In3Pt2IrY3 (space group P-62m, no. 189) by r2SCAN → R(450 nm) 49 %, R(550 nm) 43 %, R(633 nm) 46 %, R(650 nm) 45 %
MoV (space group Cmmm, no. 65) by r2SCAN → R(450 nm) 54 %, R(550 nm) 60 %, R(633 nm) 60 %, R(650 nm) 61 %
AlCu2PdSc4 (space group R-3m, no. 166) by r2SCAN → R(450 nm) 42 %, R(550 nm) 44 %, R(633 nm) 47 %, R(650 nm) 48 %
SnGaRhNiLa (space group P4/nmm, no. 129) by r2SCAN → R(450 nm) 49 %, R(550 nm) 53 %, R(633 nm) 53 %, R(650 nm) 53 %
Rh9Nb2Sc (space group P4/mmm, no. 123) by r2SCAN → R(450 nm) 62 %, R(550 nm) 62 %, R(633 nm) 65 %, R(650 nm) 64 %
Sn4AuIr3La2 (space group P-4m2, no. 115) by r2SCAN → R(450 nm) 41 %, R(550 nm) 45 %, R(633 nm) 48 %, R(650 nm) 48 %
LuB2C (space group Pbam, no. 55) by r2SCAN → R(450 nm) 29 %, R(550 nm) 35 %, R(633 nm) 44 %, R(650 nm) 46 %
hexagonal tantalum disilicide by r2SCAN → R(450 nm) 54 %, R(550 nm) 51 %, R(633 nm) 46 %, R(650 nm) 46 %
Ga6Ir5Rh (space group Cmmm, no. 65) by r2SCAN → R(450 nm) 47 %, R(550 nm) 46 %, R(633 nm) 48 %, R(650 nm) 48 %
SnCd2Sc (space group P4/mmm, no. 123) by r2SCAN → R(450 nm) 53 %, R(550 nm) 65 %, R(633 nm) 67 %, R(650 nm) 67 %
Co2SmGe2 (space group I4/mmm, no. 139) by r2SCAN → R(450 nm) 41 %, R(550 nm) 43 %, R(633 nm) 44 %, R(650 nm) 45 %
IrRu2V5 (space group I4/mmm, no. 139) by r2SCAN → R(450 nm) 62 %, R(550 nm) 62 %, R(633 nm) 63 %, R(650 nm) 64 %